Calculated properties

I-42d AgAlSe2(110) on P-4m2 InGaP2(100) [zincblende (110)], fit 2 by r2SCAN+rVV10 → interface separation work (W_sep) 0.58 J/m², minimum distance across the interface 2.30 angstrom, dipole-induced energy shift at the interface -0.01 eV
TiAlN2 (001) [rock salt (100)]/Ta (100) by r2SCAN+rVV10 → interface separation energy 3.19 J/m², minimum interfacial distance 2.33 angstrom, ΔΦ (TiAlN2 relative to Ta) -2.27 eV
ZrSi2 (001)/SnO2 (101) by r2SCAN+rVV10 (remark: this method failed a lab check: work of separation) → interface separation energy 2.47 J/m²
Pb2O3 (10-2)/Mg2PN3 (100) by r2SCAN+rVV10 → interface separation energy 1.34 J/m², minimum interfacial distance 1.95 angstrom, dipole-induced potential shift at the interface 0.81 eV
Ti2Se (100)/Hf5Al3N (10-11) by r2SCAN+rVV10 → interface separation energy 3.06 J/m², minimum interfacial distance 2.02 angstrom, ΔΦ (Ti2Se relative to Hf5Al3N) -0.02 eV
Ni3C (10-14)/Rb2PtCl6 (100) by r2SCAN+rVV10 (remark: this method failed a lab check: work of separation) → interface separation energy 0.42 J/m²
Ti3Se4 (10-10)/NiAl (110) by r2SCAN+rVV10 → interface separation energy 1.43 J/m², minimum interfacial distance 2.40 angstrom, ΔΦ (Ti3Se4 relative to NiAl) -1.27 eV
P63/mmc PtSb(10-11) on P21/c Ba3P14(010) by r2SCAN+rVV10 (remark: this method failed a lab check: work of separation) → interface separation energy 1.15 J/m²
P63/mmc Zr(0001) on P63/mmc Cr2AlC(0001) by r2SCAN+rVV10 → interface separation energy 4.62 J/m², minimum interfacial distance 2.59 angstrom, ΔΦ (Zr relative to Cr2AlC) -0.34 eV
P42/mnm RuO2(100) on Pm-3m LaAlO3(110) by r2SCAN+rVV10 (remark: this method failed a lab check: work of separation) → interface separation energy 2.48 J/m²
Fm-3m Ir(111) on R-3c AlF3(0001) by r2SCAN+rVV10 (remark: this method failed a lab check: work of separation) → interface separation energy 0.70 J/m²
interface between V (110) and AlF3 (11−20) by r2SCAN+rVV10 (remark: this method failed a lab check: a work of adhesion's change between two substrates) → work of interfacial separation per unit area 0.98 J/m², work of adhesion (lesser of the work of separation and twice the metal surface energy) 0.98 J/m², equilibrium wetting angle θeq 132 deg
Pm-3m Ti3AlC(100) on Fd-3m CoCr2O4(100) by r2SCAN+rVV10 (remark: this method failed a lab check: work of separation) → interface separation energy 3.81 J/m²
Pd2Ge (10-11)/NaI (110) by r2SCAN+rVV10 (remark: this method failed a lab check: work of separation) → interface separation energy 0.74 J/m²
Pt2Si3 (0001)/NdZn (111) by r2SCAN+rVV10 → interface separation energy 2.97 J/m², minimum interfacial distance 2.40 angstrom, ΔΦ (Pt2Si3 relative to NdZn) 0.69 eV
interface between Ce (111) and Ti2N (101) by r2SCAN+rVV10 → work of interfacial separation per unit area 3.03 J/m², work of adhesion (lesser of the work of separation and twice the metal surface energy) 2.87 J/m², equilibrium wetting angle θeq 0 deg, interlayer distance at the interface 1.99 angstrom